Calculated properties

Ag2CuSbSe4 (space group #121), lattice fixed to that of Ag2CuSbS4 by r2SCAN -> average nearest-neighbor distance ⟨d_NN⟩ 2.374 Å, ⟨d_NN⟩ (Se site, 4-fold coordination) 2.449 Å
PtCu (space group #123), lattice fixed to that of PtPd by r2SCAN -> average nearest-neighbor distance ⟨d_NN⟩ 2.770 Å, ⟨d_NN⟩ (Cu site, 12-fold coordination) 2.772 Å
Pb3SnS4 (space group #12), (001) in-plane biaxial strain of +1.5%, no out-of-plane cell relaxation by r2SCAN -> average nearest-neighbor distance ⟨d_NN⟩ 2.957 Å, minimum first-shell distance around Pb 2.966 Å, maximum distance from Pb to its first-shell neighbors 3.040 Å
ZrCuIn (space group #186), lattice fixed to that of ZrAuIn by r2SCAN -> average nearest-neighbor distance ⟨d_NN⟩ 2.784 Å, ⟨d_NN⟩ (Cu site, 7-fold coordination) 2.804 Å
indium monosulfide (space group #166), (0001) in-plane biaxial strain of -3%, no out-of-plane cell relaxation by r²SCAN+D3(BJ) -> average nearest-neighbor distance ⟨d_NN⟩ 2.493 Å, minimum first-shell distance around In 2.493 Å, maximum distance from In to its first-shell neighbors 2.773 Å
TiPt2S2Se4 (space group #156), (0001) in-plane biaxial strain of -1.5%, no out-of-plane cell relaxation by r²SCAN+D3(BJ) -> average nearest-neighbor distance ⟨d_NN⟩ 2.460 Å, minimum first-shell distance around Ti 2.433 Å, maximum distance from Ti to its first-shell neighbors 2.574 Å
cesium lead chloride (space group #140), lattice fixed to that of CsPbBr3 by HSE06 -> average nearest-neighbor distance ⟨d_NN⟩ 3.159 Å, ⟨d_NN⟩ (Cl site, 2-fold coordination) 2.978 Å
Mg3CdSe4 (space group #166), lattice fixed to that of Mg3ZnSe4 by PBEsol -> average nearest-neighbor distance ⟨d_NN⟩ 2.693 Å, ⟨d_NN⟩ (Cd site, 6-fold coordination) 2.756 Å